DFT results

Task: estimate the r2SCAN shifted to the HSE06 gap result for Na<sub>2</sub>SrAsH (P4/mmm).
Answer: long-wavelength index of refraction 2.55, high-frequency dielectric constant ε<sub>∞</sub> 6.51, refractive index at a wavelength of 589 nm 3.25, long-wavelength refractive-index anisotropy 0.087, Δn at 589 nm 0.475 and E<sub>onset</sub> (direct absorption, α = 1/μm) 2.11 eV

Q: What does r2SCAN+rVV10 shifted to the HSE06 gap give for Cs<sub>3</sub>CeSc<sub>2</sub>Te<sub>6</sub> (C2/m)?
A: The long-wavelength index of refraction is 2.42, the high-frequency dielectric constant ε<sub>∞</sub> is 5.87, the refractive index at a wavelength of 589 nm is 2.64, the long-wavelength refractive-index anisotropy is 0.127, the Δn at 589 nm is 0.207 and the E<sub>onset</sub> (direct absorption, α = 1/μm) is 2.99 eV.